Calculated properties

[r²SCAN] intermetallic Mg2Hf3Pt3 (space group P6_3/mcm): 5d orbital population per Hf atom (occupied states) = 3.0, DOS-weighted average of E − EF over occupied Hf 5d states = -2.63 eV, 5d orbital population per Pt atom (occupied states) = 9.0, DOS-weighted average of E − EF over occupied Pt 5d states = -4.08 eV
[r²SCAN] intermetallic CrRh6In5 (space group Cmmm): 3d orbital population per Cr atom (occupied states) = 4.8, DOS-weighted average of E − EF over occupied Cr 3d states = -1.68 eV, 4d orbital population per Rh atom (occupied states) = 8.5, DOS-weighted average of E − EF over occupied Rh 4d states = -2.49 eV, 5s orbital population per In atom (occupied states) = 1.0, DOS-weighted average of E − EF over occupied In 5s states = -6.87 eV
[r²SCAN] intermetallic YNi5Ga7 (space group Imm2): 4p orbital population per Ga atom (occupied states) = 2.3, DOS-weighted average of E − EF over occupied Ga 4p states = -4.10 eV
[r²SCAN] intermetallic RhPdCuIn (space group F-43m): 4d orbital population per Rh atom (occupied states) = 8.6, DOS-weighted average of E − EF over occupied Rh 4d states = -1.95 eV, 4d orbital population per Pd atom (occupied states) = 9.4, DOS-weighted average of E − EF over occupied Pd 4d states = -3.09 eV, 3d orbital population per Cu atom (occupied states) = 9.7, DOS-weighted average of E − EF over occupied Cu 3d states = -2.23 eV
[r²SCAN+rVV10] C10H8CdN6Se2 (space group P21/c): 1s orbital population per H atom (occupied states) = 0.7, centroid of the occupied H 1s PDOS (E_VBM = 0) = -6.36 eV, 4p orbital population per Se atom (occupied states) = 4.3, centroid of the occupied Se 4p PDOS (E_VBM = 0) = -1.55 eV
[r²SCAN] TmNi2P2 (space group I4/mmm): 5d orbital population per Tm atom (occupied states) = 2.4, 3d orbital population per Ni atom (occupied states) = 8.9, DOS-weighted average of E − EF over occupied Ni 3d states = -2.63 eV, 3p orbital population per P atom (occupied states) = 3.7, DOS-weighted average of E − EF over occupied P 3p states = -5.54 eV
[r²SCAN] iridium platinum germanide (Ir3PtGe4) (space group Pm): 4p orbital population per Ge atom (occupied states) = 2.7, DOS-weighted average of E − EF over occupied Ge 4p states = -4.24 eV
[r²SCAN] Sr2PtCu3As4 (space group P-4m2): 5d orbital population per Pt atom (occupied states) = 9.1, DOS-weighted average of E − EF over occupied Pt 5d states = -3.43 eV, 3d orbital population per Cu atom (occupied states) = 9.7, DOS-weighted average of E − EF over occupied Cu 3d states = -3.33 eV, 4s orbital population per As atom (occupied states) = 1.8, DOS-weighted average of E − EF over occupied As 4s states = -11.38 eV
[r²SCAN] cerium mercury fluoride (CeHg2F8) (space group I-42m): 5d orbital population per Ce atom (occupied states) = 1.1, centroid of the occupied Ce 5d PDOS (E_VBM = 0) = -3.17 eV, 4f orbital population per Ce atom (occupied states) = 0.8, centroid of the occupied Ce 4f PDOS (E_VBM = 0) = -1.93 eV, 5d orbital population per Hg atom (occupied states) = 9.9, centroid of the occupied Hg 5d PDOS (E_VBM = 0) = -3.49 eV
[r²SCAN+rVV10] C16H12 (space group P2_1/c): 2p orbital population per C atom (occupied states) = 3.1, centroid of the occupied C 2p PDOS (E_VBM = 0) = -5.15 eV, 1s orbital population per H atom (occupied states) = 0.7, centroid of the occupied H 1s PDOS (E_VBM = 0) = -5.85 eV
[r²SCAN+rVV10] cesium lanthanum zinc selenide (CsLaZnSe3) (space group Cmcm): 5p orbital population per Cs atom (occupied states) = 6.0, centroid of the occupied Cs 5p PDOS (E_VBM = 0) = -7.62 eV, 5d orbital population per La atom (occupied states) = 1.8, 4f orbital population per La atom (occupied states) = 0.2, centroid of the occupied La 4f PDOS (E_VBM = 0) = -0.72 eV, 3d orbital population per Zn atom (occupied states) = 10
[r²SCAN] barium titanium niobium oxide (Ba3TiNb4O15) (space group Pc): 2p orbital population per O atom (occupied states) = 5.0, centroid of the occupied O 2p PDOS (E_VBM = 0) = -2.28 eV
[r²SCAN] intermetallic Y2PdPt4Ga3 (space group P-4m2): 4d orbital population per Y atom (occupied states) = 1.9, DOS-weighted average of E − EF over occupied Y 4d states = -2.98 eV, 4d orbital population per Pd atom (occupied states) = 9.3, DOS-weighted average of E − EF over occupied Pd 4d states = -2.97 eV, 5d orbital population per Pt atom (occupied states) = 9.0, DOS-weighted average of E − EF over occupied Pt 5d states = -3.70 eV
[r²SCAN] intermetallic Y3Ag2In4 (space group C2/m): 5p orbital population per In atom (occupied states) = 2.4, DOS-weighted average of E − EF over occupied In 5p states = -2.58 eV
[r²SCAN] intermetallic VMo (space group Cmmm): 3d orbital population per V atom (occupied states) = 3.9, DOS-weighted average of E − EF over occupied V 3d states = -1.49 eV, 4d orbital population per Mo atom (occupied states) = 5.3, DOS-weighted average of E − EF over occupied Mo 4d states = -2.39 eV
[r²SCAN] nickel bismuth arsenide (NiBiAs) (space group P2_1/c): 4s orbital population per As atom (occupied states) = 1.8, DOS-weighted average of E − EF over occupied As 4s states = -11.26 eV, 4p orbital population per As atom (occupied states) = 3.6, DOS-weighted average of E − EF over occupied As 4p states = -3.67 eV
[r²SCAN] strontium silver rhodium fluoride (SrAgRhF6) (space group P312): 4d orbital population per Ag atom (occupied states) = 10, centroid of the occupied Ag 4d PDOS (E_VBM = 0) = -0.84 eV, 4d orbital population per Rh atom (occupied states) = 7.0, centroid of the occupied Rh 4d PDOS (E_VBM = 0) = -1.92 eV, 2p orbital population per F atom (occupied states) = 5.6, centroid of the occupied F 2p PDOS (E_VBM = 0) = -4.37 eV
[r²SCAN] Rh6Zn5Sn (space group Cmmm): 4d orbital population per Rh atom (occupied states) = 8.7, DOS-weighted average of E − EF over occupied Rh 4d states = -2.12 eV, 3d orbital population per Zn atom (occupied states) = 10, DOS-weighted average of E − EF over occupied Zn 3d states = -6.84 eV, 5s orbital population per Sn atom (occupied states) = 1.3, DOS-weighted average of E − EF over occupied Sn 5s states = -8.54 eV
[r²SCAN] intermetallic Ti3Co (space group I-42m): 3d orbital population per Ti atom (occupied states) = 2.9, DOS-weighted average of E − EF over occupied Ti 3d states = -1.47 eV, 3d orbital population per Co atom (occupied states) = 7.9, DOS-weighted average of E − EF over occupied Co 3d states = -2.21 eV
[r²SCAN+U] Np(PO4)Cl (space group C2/m): 6d orbital population per Np atom (occupied states) = 1.4, centroid of the occupied Np 6d PDOS (E_VBM = 0) = -3.92 eV, 5f orbital population per Np atom (occupied states) = 3.6, centroid of the occupied Np 5f PDOS (E_VBM = 0) = -0.87 eV, 3p orbital population per P atom (occupied states) = 1.0, centroid of the occupied P 3p PDOS (E_VBM = 0) = -5.62 eV
[r²SCAN] zirconium ruthenium boride (Zr3Ru5B2) (space group P4/mbm): 4d orbital population per Zr atom (occupied states) = 2.9, DOS-weighted average of E − EF over occupied Zr 4d states = -2.40 eV, 4d orbital population per Ru atom (occupied states) = 7.3, DOS-weighted average of E − EF over occupied Ru 4d states = -2.46 eV, 2p orbital population per B atom (occupied states) = 2.4, DOS-weighted average of E − EF over occupied B 2p states = -3.95 eV
[r²SCAN+rVV10] rubidium plutonium zirconium telluride (Rb2Pu2ZrTe6) (space group C2/m): 5s orbital population per Te atom (occupied states) = 1.7, centroid of the occupied Te 5s PDOS (E_VBM = 0) = -10.52 eV, 5p orbital population per Te atom (occupied states) = 4.6, centroid of the occupied Te 5p PDOS (E_VBM = 0) = -2.13 eV
[r²SCAN] Rb2NaTlF6 (space group C2/m): 4p orbital population per Rb atom (occupied states) = 6.0, centroid of the occupied Rb 4p PDOS (E_VBM = 0) = -7.03 eV, 6s orbital population per Tl atom (occupied states) = 0.6, centroid of the occupied Tl 6s PDOS (E_VBM = 0) = -4.25 eV, 6p orbital population per Tl atom (occupied states) = 0.6, centroid of the occupied Tl 6p PDOS (E_VBM = 0) = -2.16 eV
[r²SCAN] intermetallic Ba5In5Sn (space group P-6m2): 5p orbital population per Ba atom (occupied states) = 6.0, DOS-weighted average of E − EF over occupied Ba 5p states = -14.25 eV, 5s orbital population per In atom (occupied states) = 1.3, DOS-weighted average of E − EF over occupied In 5s states = -5.21 eV, 5p orbital population per In atom (occupied states) = 2.6, DOS-weighted average of E − EF over occupied In 5p states = -2.14 eV